{"compound": "Ge3N4", "space_group": "P31c, trigonal", "system": "sodium-for-germanium substitution (site 2 of 2), 1 in 12", "method": "HSE06 hybrid DFT", "substitution energy E_sub [eV]": 6.86}
{"compound": "MnFe2Si", "space_group": "Fm-3m", "system": "Au substituting for Fe, 1 in 16", "method": "TM", "remark": "doubtful: it includes the strain energy of another functional's geometry", "substitution energy E_sub [eV]": 1.98}
{"compound": "PdCuZn2", "space_group": "P4/mmm", "system": "Pt substituting for Pd, 1 in 8", "method": "r2SCAN+D3(BJ)-ATM", "substitution energy E_sub [eV]": -0.22}
{"compound": "RuN2", "space_group": "Pnnm", "system": "Li substituting for Ru, 1 in 8", "method": "SevenNet-0 (machine-learned potential)", "substitution energy E_sub [eV]": -1.72}
{"compound": "Cs3As2Cl9", "space_group": "P-3m1", "system": "Rb substituting for Cs (site 2 of 2), 1 in 6", "method": "DFT (PBEsol)", "substitution energy E_sub [eV]": 0.22}
{"compound": "InPdZr6", "space_group": "Pm-3, cubic", "system": "lead-for-indium substitution, 1 in 4", "method": "DFT (PBEsol)", "substitution energy E_sub [eV]": 0.09}
{"compound": "Zr4TiC5", "space_group": "C2/m", "system": "Hf substituting for Zr (site 1 of 2), 1 in 12", "method": "r2SCAN meta-GGA", "substitution energy E_sub [eV]": -0.15}
{"compound": "IrBa2O4", "space_group": "I4/mmm, tetragonal", "system": "selenium-for-oxygen substitution (next to 1 Ir), 1 in 20", "method": "SevenNet-l3i5 (machine-learned potential)", "substitution energy E_sub [eV]": 2.50}
{"compound": "BiSe2", "space_group": "P-1", "system": "Sn substituting for Bi, 1 in 12", "method": "PET-OMAD-S+D3(BJ) (machine-learned potential)", "substitution energy E_sub [eV]": 0.08}
{"compound": "Ga3Ti7Hf3Sb3", "space_group": "P-62m, hexagonal", "system": "indium-for-antimony substitution, 1 in 6", "method": "vdW-DF3-opt1", "substitution energy E_sub [eV]": 1.26}
{"compound": "Ga2BaSe4", "space_group": "Cccm, orthorhombic", "system": "iodine-for-selenium substitution (site 1 of 2), 1 in 16", "method": "DFT (PBEsol)", "substitution energy E_sub [eV]": 1.16}
{"compound": "chalcopyrite-type SnZnP2", "system": "scandium-for-zinc substitution, 1 in 10", "method": "r2SCAN meta-GGA", "substitution energy E_sub [eV]": -0.17}
{"compound": "chalcopyrite MgSiAs2", "system": "silver-for-silicon substitution, 1 in 16", "method": "HSE06 hybrid DFT", "substitution energy E_sub [eV]": 3.15}
{"compound": "Al12Mo", "space_group": "Im-3, cubic", "system": "tungsten-for-molybdenum substitution, 1 in 4", "method": "r2SCAN meta-GGA", "substitution energy E_sub [eV]": 0.54}
{"compound": "Sr2Zr3O8", "space_group": "C2/m", "system": "H substituting for O (site 1 of 3), 1 in 16", "method": "MACE-MPA-0 (machine-learned potential)", "substitution energy E_sub [eV]": 4.66}
{"compound": "Ga4PdSc", "space_group": "P21/m, monoclinic", "system": "lead-for-gallium substitution (10-fold site), 1 in 16", "method": "PET-OMAD-S (machine-learned potential)", "substitution energy E_sub [eV]": 0.82}
{"compound": "Zn2PbCs2S4", "space_group": "C2/m, monoclinic", "system": "antimony-for-sulfur substitution (3-fold site), 1 in 12", "method": "HSE06 hybrid DFT", "remark": "doubtful: it includes the strain energy of another functional's geometry", "substitution energy E_sub [eV]": 2.65}
{"compound": "bridgmanite (MgSiO3)", "space_group": "Pnma", "system": "Ti substituting for Mg, 1 in 8", "method": "r2SCAN meta-GGA", "substitution energy E_sub [eV]": 2.23}
{"compound": "InZnIrBa", "space_group": "R3m, rhombohedral", "system": "cadmium-for-zinc substitution, 1 in 8", "method": "DFT (PBEsol)", "substitution energy E_sub [eV]": 0.44}
{"compound": "CoFe5", "space_group": "P4/mmm, tetragonal", "system": "copper-for-cobalt substitution, 1 in 4", "method": "mBEEF", "remark": "doubtful: it includes the strain energy of another functional's geometry", "substitution energy E_sub [eV]": 1.06}
{"compound": "L10 AlTi", "system": "copper-for-aluminum substitution, 1 in 16", "method": "r2SCAN+rVV10", "substitution energy E_sub [eV]": 0.86}
{"compound": "Sc4RuPd3", "space_group": "P4/mmm", "system": "Ni substituting for Ru, 1 in 4", "method": "r2SCAN meta-GGA", "substitution energy E_sub [eV]": 0.67}
{"compound": "full-Heusler Co2MnSi", "system": "magnesium-for-silicon substitution, 1 in 8", "method": "MS-PBEl", "remark": "doubtful: it includes the strain energy of another functional's geometry", "substitution energy E_sub [eV]": 2.23}
{"compound": "Pb3Sn2S2Se3", "space_group": "R3m", "system": "Bi substituting for S (next to 6 Pb), 1 in 8", "method": "HSE06 hybrid DFT", "remark": "doubtful", "substitution energy E_sub [eV]": 2.24}